Calculated properties

| Formula | Symmetry | Case | Method | Remark | Surface formation energy [J/m2] |
|---|---|---|---|---|---|
| cubic Laves phase TaBe2 (111) surface | - | - | r²SCAN | - | 2.73 |
| monoclinic Al8 Co1 Fe2 (010) surface | C2/m | - | r²SCAN | - | 1.52 |
| monoclinic O5 S1 Ti1 (001) surface | C2/c | - | r²SCAN+rVV10 | - | 0.83 |
| rhombohedral Cr1 K3 Mn1 O8 (01-18) surface | R3m | spin-restricted | r²SCAN | may be polar | 0.31 |
| hexagonal Cu3 Pt2 Sm1 (21-31) surface | P6/mmm | - | r²SCAN | - | 1.62 |
| trigonal Ag3 Ge4 In1 La12 S28 (0001) surface | P3 | - | r²SCAN | may be polar | 0.58 |
| Rh3AsSe7 | R3 | (02-21) surface | r²SCAN+rVV10 | may be polar | 1.16 |
| orthorhombic Ge1 O6 Si2 (110) surface | Ibam | - | r²SCAN | - | 0.62 |
| monoclinic Fe7 Ni3 (510) surface | C2/m | - | r²SCAN | - | 2.29 |
| Ta2WRe | Fm-3m | (110) surface | r²SCAN | - | 3.32 |
| cubic In4 S4 Sn1 (110) surface | Pa-3 | - | r²SCAN | perhaps lowered by a distortion | 0.67 |
| orthorhombic C1 Ta1 V3 (103) surface | Pnma | - | PBEsol | - | 3.17 |
| cubic Br3 Li13 N10 P4 (100) surface | Fm-3m | - | r²SCAN | may be polar | 1.26 |
| orthorhombic Cd3 Pd1 Rb1 (010) surface | Imma | - | r²SCAN+rVV10 | - | 0.63 |
| monoclinic As2 O1 Zr6 (310) surface | C2/m | - | r²SCAN | - | 1.46 |
| tetragonal Ba3 P2 (100) surface | I-42d | - | r²SCAN | may be polar | 0.53 |
| Mo8BrF47 | I4mm | (001) surface | r²SCAN+rVV10 | - | 0.06 |
| tetragonal O6 Ti2 V1 (210) surface | P4_2/mnm | - | r²SCAN+U+rVV10 | may be polar | 1.21 |
| orthorhombic Ir2 S2 Sc7 (013) surface | Imm2 | - | r²SCAN+rVV10 | - | 1.31 |
| HfVP | Pnma | (210) surface | r²SCAN | - | 2.13 |
| orthorhombic Co1 Ni1 Zr1 (213) surface | Imma | - | r²SCAN | - | 2.20 |
| Lu2IrAg | Fm-3m | (110) surface | r²SCAN+rVV10 | - | 1.53 |
| cubic B1 Rh3 Tm1 (110) surface | Pm-3m | - | r²SCAN | - | 2.29 |
| orthorhombic Ge4 Rh3 (100) surface | Pnma | - | r²SCAN | - | 1.36 |
| CuPO3 | R-3 | (10-11) surface | r²SCAN | - | 0.28 |
| LiSc2O3 | Immm | (103) surface | r²SCAN+rVV10 | - | 1.26 |
| rhombohedral Cd1 Ga4 S1 Sb4 (11-23) surface | R3m | - | r²SCAN+rVV10 | - | 0.76 |
| Na6MnTe4 | P63mc | (10-10) surface | r²SCAN+rVV10 | - | 0.32 |
| trigonal Gd2 N3 Zr1 (10-13) surface | P-3m1 | - | r²SCAN | - | 1.49 |
| rhombohedral B24 Ca1 Ti11 (22-43) surface | R-3m | - | r²SCAN | - | 2.98 |
| rhombohedral P3 Sn4 (10-17) surface | R-3m | - | r²SCAN | - | 0.43 |
| rhombohedral Hg1 P2 Rb4 (10-17) surface | R-3m | - | r²SCAN | - | 0.25 |